Computed values

- Sc2Ti2O7 (C2/m): PBEsol formation enthalpy -3.36 eV/atom
- HfZrSe2Te2 (P-3m1), -1% biaxial strain in the (0001) plane: HSE12 calculated band-gap energy 0.00 eV
- CoRu2Cu (P4/mmm): v2-sregTM calculated band-gap energy 0.00 eV
- ThTlInF6 (P-6), +1.5% biaxial strain in the (0001) plane: HSE06 volume 18.3 A^3/atom
- Sc3ZrCu2 (P4/mmm), +2.4% biaxial strain in the (001) plane: PET-OMat-S (machine-learned potential) volume 19.7 A^3/atom
- Mg4STe2Se (Pm): PBEsol mean clamped-ion dielectric constant 5.175, static refractive index n(0) averaged over directions 2.275
- W2Ti2GeSi7 (P4mm): SOGGA11 formation enthalpy -0.22 eV/atom
- ScAuSe2 (P-3m1): vdW-DF3-opt2 calculated smallest valence-to-conduction band gap at the same k-point 0.625 eV
- Hg6S5Se (P3m1): B3PW91 (remark: doubtful: the run may have ended in a false, metastable or unconverged electronic or spin state) calculated smallest valence-to-conduction band gap at the same k-point 0.336 eV
- Cd4S3Te (Pmn2_1): PBEsol vt (polycrystal) 1.754 km/s, elastic-constant Debye temperature TD 196.7 K
- HgS (R3m): r²SCAN frequency of the lowest Γ-point optical mode (negative values denote imaginary frequencies) 19.00 cm-1, mean κ_lat (T = 300 K) 0.879 W/(m·K), lattice contribution to the thermal conductivity normal to the c axis at 300 K 0.892 W/(m·K), average lattice thermal conductivity of the isotopically pure crystal at 300 K 0.881 W/(m·K)
- Cd2Zn4S5Se (R3m): vdW-DF-cx volume 22.2 A^3/atom
- Li6TePo2 (Immm): PET-MAD-S 1.6 (machine-learned potential) formation enthalpy -1.07 eV/atom
- ZrRuNiAl (F-43m): vdW-DF3-opt2 frequency of the lowest Γ-point optical mode (negative values denote imaginary frequencies) 167.9 cm-1
- NbAl5 (R-3c): PET-OMAD-S (machine-learned potential) formation enthalpy -0.24 eV/atom
- BaAgGa3 (I-4m2): PET-MAD-S 1.6 (machine-learned potential) (remark: without LO-TO splitting) highest-frequency Γ mode without LO–TO splitting 167 cm-1